DFT results

Within DFT-PBEsol, wurtzite Al0.67Sc0.33N with Si on 6.25% of the cation sites and compensating vacancies on 2.08% of the cation sites (stress-free, one quasi-random Al28Sc16Si3N48 cell, lowest unconstrained path found for polarization reversal in 48 formula units) (remark: not checked against measurements) is found to have a ferroelectric switching barrier of 55.9 meV per formula unit.
the elementary step *SiH2F2 → *SiH2F + *F on the Si/Ti-terminated (131) facet of TiSi2 (C54 structure, a < b < c) was studied in harmonic transition-state theory on r2SCAN+rVV10//rev-vdW-DF2 (remark: the same calculation in rev-vdW-DF2 missed its lab check on barriers), where its lg(k_fwd/s⁻¹) at 200 °C equals 10.4, its lg(k_fwd/s⁻¹) at 300 °C equals 10.8, its lg(k_fwd/s⁻¹) at 400 °C equals 11.1, its common logarithm of the rate constant of the back reaction in s⁻¹ per site, at 300 °C and unit coverages equals 1.8 and its common logarithm of the reaction probability per molecule striking the surface from the gas at 300 °C equals 0.0.
Within CCSD(T)//ωB97X-D3(BJ), gaseous Cu(OiPr) (name: isopropoxocopper) (remark: not checked against measurements) is found to have a vertical ionization potential of 8.45 eV, an adiabatic ionization potential of 8.30 eV, a VEA of 1.00 eV, an adiabatic electron affinity (AEA) of 1.04 eV and a VDE (anion) of 1.18 eV.
Within ωB97M(2)//PBE0-D3(BJ), the gas-phase reaction ZnMe(hmds) → ZnMe + hmds (hmds: bis(trimethylsilyl)amido) (remark: not checked against measurements) is found to have an enthalpy of bond dissociation at 298 K of 408.2 kJ/mol.
Within detailed balance with unit sticking on optB88-vdW//rev-vdW-DF2, Al(N(CH3)2)(CH3)2 adsorbed on Mo(321) (remark: the same calculation in rev-vdW-DF2 missed its lab check on binding energies; some starts fell apart, so it may be short-lived) is found to have a log10 of the rate constant for desorption in s⁻¹ at 200 °C of -11.9, a log10 of the rate constant for desorption in s⁻¹ at 300 °C of -6.5 and a log10 of the rate constant for desorption in s⁻¹ at 400 °C of -2.7.
Within DFT-r2SCAN, an extra Cu atom in OSG (SiCOH) in which one quarter of the bridges are CH2 (charge +1, mean over cells' lowest sites) (remark: this method missed its lab check; the glass is a bond-switching model) is found to have a d_min(Cu–X), X = any neighbouring atom of 1.90 Å.
The band of the antisymmetric N-H stretch of NH2 bonded to Si (one mode per cell) at the reacting site after the step N-H* + SiMe3(NMe2) → N-SiMe3* + HNMe2 on Si(100)-(2×1), with one NH2 and one H on each dimer, and every NH2 on the same side of the row (1.2 nm² cell) was studied in rev-vdW-DF2 (remark: not checked against measurements; the product may have lower forms), where its IR intensity per cell with the field normal to the surface equals 2.5 km/mol.
Within r2SCAN+rVV10, the perovskite polymorph of CdSnO3 (stress-free, space group Pnma, pseudocubic axes a ≤ b ≤ c) is found to have an a-axis length of 3.908 Å, a cell length b of 3.908 Å, a lattice parameter c of 3.942 Å and a volume per formula unit of 60.17 Å3.
A Zn atom (bonded to 4 O; 3.97 Å from the defect) at an O vacancy (charge 0; the missing O was bonded to 1 Ga and 2 Zn; nearest metals Ga at 1.4 Å, Zn at 1.6 Å, Zn at 2.2 Å, Ga at 3.1 Å and Ga at 3.5 Å) in amorphous Ga-Zn-O with Ga:Zn = 1:1 was studied in DFT-r2SCAN (remark: such values missed their lab check; a learned potential made the glass), where its ⁶⁷Zn quadrupolar coupling constant C_Q equals 19.7 MHz and its EFG asymmetry parameter η equals 0.70.
Within PBE0-D3(BJ)/SMD//B3LYP-D4, the rupture by the aqueous OH⁻ anion of the silicon-silicon bond in the Si(OSiH3)2(SiH3)-SiH3 cluster used to model silicon covered by its native oxide (3 further explicit waters, etchant at 1 mol/L, associative path) (remark: this method missed its lab check; rough, as its top isn't a saddle) is found to have a ΔG‡ at 25 °C (maximum rise in G from the reactants or any prior minimum) of 40.1 kJ/mol and a log10 of the per-bond transition state theory rate in s⁻¹ at 25 °C in 1 M etchant of 5.8.
The band of the Ru-C stretch of CH bonded to two C and Ru (mixed with the Ru-N stretch of NH bonded to C and Ru; the lower in wavenumber of 2 such; one mode per cell) at the reacting site after the step aniline → NHPh* + H* (aniline dissociates at a bond to H) on bare ruthenium (0001) substrate (1.0 nm² cell) was studied in r2SCAN+rVV10 (remark: the product may have lower forms), where its bond length averaged over the stretching bonds equals 2.167 Å, its longitudinal Cartesian force constant between the bonded atoms equals 6.7 eV/Å² and its relative contribution of the named vibration to the band equals 44 %.
the exchange reaction MoO2Cl2(g) + AlH3(g) → MoH(O)2Cl(g) + AlH2Cl(g) was studied in CCSD(T)//ωB97X-D3(BJ) (remark: not checked against measurements), where its molar reaction enthalpy Δ_rH at T = 298 K equals -35.6 kJ/mol.